zinc-blende indium monobismuthide, -1.6% equibiaxial strain in (110) / DFT-LDA / calculated band gap: 0.00 eV
Zr2TiSiO8 in I-4m2, +2% biaxial strain in the (001) plane / B3LYP / calculated band gap: 5.45 eV